Simulation summary

Task: estimate the AMSET without the carriers' screening of phonons (r2SCAN's bands fitted to HSE06's, with spin-orbit coupling) result for Sr4Cu2O7 [P21/c].
Answer: ratio of POP to total scattering rate for electrons in the pristine crystal at T = 300 K 97 %, n-type power factor anisotropy at 300 K (AMSET, best-axis peak over worst-axis value at the same doping) 2.3, peak n-type thermoelectric power factor S²σ at 300 K along the most favorable axis, from AMSET 3.1 μW/(cm K²), σ (AMSET, ne = 10¹⁹ cm⁻³, T = 300 K) 5 S/cm and electron drift mobility μ computed using AMSET at a carrier density of 10¹⁹ cm⁻³ and 300 K 3 cm² V⁻¹ s⁻¹

Q: What does AMSET without the carriers' screening of phonons (r2SCAN's bands fitted to HSE06's, with spin-orbit coupling) give for MgGeAs2 [I-42d]?
A: The ratio of POP to total scattering rate for electrons in the pristine crystal at T = 300 K is 93 %, the n-type power factor anisotropy at 300 K (AMSET, best-axis peak over worst-axis value at the same doping) is 1.2, the peak n-type thermoelectric power factor S²σ at 300 K along the most favorable axis, from AMSET is 8.3 μW/(cm K²), the σ (AMSET, ne = 10¹⁹ cm⁻³, T = 300 K) is 861 S/cm and the electron drift mobility μ computed using AMSET at a carrier density of 10¹⁹ cm⁻³ and 300 K is 537 cm² V⁻¹ s⁻¹.

Q: What does AMSET without the carriers' screening of phonons (r2SCAN's bands fitted to HSE06's, with spin-orbit coupling) give for Cd2Si2AsP3 [C2]?
A: The ratio of POP to total scattering rate for electrons in the pristine crystal at T = 300 K is 93 %, the n-type power factor anisotropy at 300 K (AMSET, best-axis peak over worst-axis value at the same doping) is 1.8, the peak n-type thermoelectric power factor S²σ at 300 K along the most favorable axis, from AMSET is 8.3 μW/(cm K²), the σ (AMSET, ne = 10¹⁹ cm⁻³, T = 300 K) is 217 S/cm and the electron drift mobility μ computed using AMSET at a carrier density of 10¹⁹ cm⁻³ and 300 K is 135 cm² V⁻¹ s⁻¹.

Task: estimate the AMSET without the carriers' screening of phonons (r2SCAN's bands fitted to HSE06's, with spin-orbit coupling) result for orthorhombic ZnGeN2 [Pna21].
Answer: ratio of POP to total scattering rate for electrons in the pristine crystal at T = 300 K 84 %, n-type power factor anisotropy at 300 K (AMSET, best-axis peak over worst-axis value at the same doping) 1.0, peak n-type thermoelectric power factor S²σ at 300 K along the most favorable axis, from AMSET 4.3 μW/(cm K²), σ (AMSET, ne = 10¹⁹ cm⁻³, T = 300 K) 297 S/cm and electron drift mobility μ computed using AMSET at a carrier density of 10¹⁹ cm⁻³ and 300 K 185 cm² V⁻¹ s⁻¹

Task: estimate the AMSET without the carriers' screening of phonons (r2SCAN's bands fitted to HSE06's, with spin-orbit coupling) result for kesterite Cu2ZnGeS4 [I-4].
Answer: ratio of POP to total scattering rate for electrons in the pristine crystal at T = 300 K 90 %, n-type power factor anisotropy at 300 K (AMSET, best-axis peak over worst-axis value at the same doping) 1.3, peak n-type thermoelectric power factor S²σ at 300 K along the most favorable axis, from AMSET 6.4 μW/(cm K²), σ (AMSET, ne = 10¹⁹ cm⁻³, T = 300 K) 281 S/cm and electron drift mobility μ computed using AMSET at a carrier density of 10¹⁹ cm⁻³ and 300 K 176 cm² V⁻¹ s⁻¹

Task: estimate the AMSET without the carriers' screening of phonons (r2SCAN's bands fitted to HSE06's, with spin-orbit coupling) result for defect chalcopyrite HgGa2Te4.
Answer: ratio of POP to total scattering rate for electrons in the pristine crystal at T = 300 K 93 %, n-type power factor anisotropy at 300 K (AMSET, best-axis peak over worst-axis value at the same doping) 1.3, peak n-type thermoelectric power factor S²σ at 300 K along the most favorable axis, from AMSET 14.4 μW/(cm K²), σ (AMSET, ne = 10¹⁹ cm⁻³, T = 300 K) 325 S/cm and electron drift mobility μ computed using AMSET at a carrier density of 10¹⁹ cm⁻³ and 300 K 203 cm² V⁻¹ s⁻¹

Q: What does AMSET without the carriers' screening of phonons (r2SCAN's bands fitted to HSE06's, with spin-orbit coupling) give for Rb2MgTe2 [Ibam]?
A: The ratio of POP to total scattering rate for electrons in the pristine crystal at T = 300 K is 99 %, the n-type power factor anisotropy at 300 K (AMSET, best-axis peak over worst-axis value at the same doping) is 1.2, the peak n-type thermoelectric power factor S²σ at 300 K along the most favorable axis, from AMSET is 1.3 μW/(cm K²), the σ (AMSET, ne = 10¹⁹ cm⁻³, T = 300 K) is 58 S/cm and the electron drift mobility μ computed using AMSET at a carrier density of 10¹⁹ cm⁻³ and 300 K is 36 cm² V⁻¹ s⁻¹.

Task: estimate the AMSET without the carriers' screening of phonons (r2SCAN's bands fitted to HSE06's, with spin-orbit coupling) result for chalcopyrite CuAlS2 [I-42d].
Answer: ratio of POP to total scattering rate for electrons in the pristine crystal at T = 300 K 90 %, n-type power factor anisotropy at 300 K (AMSET, best-axis peak over worst-axis value at the same doping) 1.1, peak n-type thermoelectric power factor S²σ at 300 K along the most favorable axis, from AMSET 10.3 μW/(cm K²), σ (AMSET, ne = 10¹⁹ cm⁻³, T = 300 K) 161 S/cm and electron drift mobility μ computed using AMSET at a carrier density of 10¹⁹ cm⁻³ and 300 K 100 cm² V⁻¹ s⁻¹